Calculations on a film, in (001) orientation, of NaSbS$_2$ (approximately 11 Å thick, with Ag on the outermost Na sites) with HSE06 yield an ionization energy of 5.45 eV.

Calculations on an atomically thin sheet of SiSe (Cmc2$_1$) (3-layer-thick film) with HSE06+D3 (remark: doubtful) yield an ionization energy of 4.90 eV.

With HSE06, we obtain for the (001) facet of CsAuSe$_2$S (C2/c) (slab thickness = 10.6 Å) an ionization energy of 5.44 eV.

With HSE06, we obtain for the (11-20) surface of LaTlSeTe (R3m) (11.2 Å film) an ionization energy of 4.54 eV.

With HISS+SOC, we obtain for an atomically thin sheet of W$_2$Mo$_3$S$_9$Se (Cm) (1L) (remark: doubtful) an ionization energy of 6.11 eV.

Calculations on the (101) facet of PdS (P4$_2$/mmc) (slab thickness = 9.1 Å) with PBEsol yield an ionization energy of 5.52 eV.

With PBEsol, we obtain for the (100) facet of RbSrSb (P4/nmm) (slab thickness = 11.2 Å) an ionization energy of 3.05 eV.

With PBEsol, we obtain for the (110) facet of Pb$_2$SSe (P4/nmm) (slab thickness = 12.3 Å) an ionization energy of 4.47 eV.

Calculations on the (110) facet of fluorite NpO$_2$ (slab thickness = 9.4 Å) with r2SCAN yield an ionization energy of 3.16 eV.

With HSE06, we obtain for the (100) facet of InAl$_2$NP$_2$ (Imm2) (slab thickness = 9.4 Å) an ionization energy of 5.99 eV.

Calculations on the (100) facet of SrMg$_2$Sn$_2$ (P4/nmm) (slab thickness = 7.1 Å) with HISS+SOC yield an ionization energy of 3.21 eV.

Calculations on the (010) surface of In4AlAs3Sb2 (Cm) (4.4 Å film) with LDA yield an ionization energy of 5.18 eV.